amorphous InGaZnO4 with a low mass density of 5.24 g cm⁻³, O atom (bonded to 3 In and 1 Zn; 3.84 Å from the defect) at interstitial H (charge -1; as H on metal; nearest metals In at 1.8 Å, In at 2.9 Å, Zn at 3.3 Å, In at 3.4 Å and Zn at 3.5 Å) by DFT-r2SCAN (remark: such values missed their lab check; a learned potential made the glass; usually not the lowest form at this charge) -> quadrupole coupling C_Q of ¹⁷O -2.76 MHz, field-gradient asymmetry η 0.61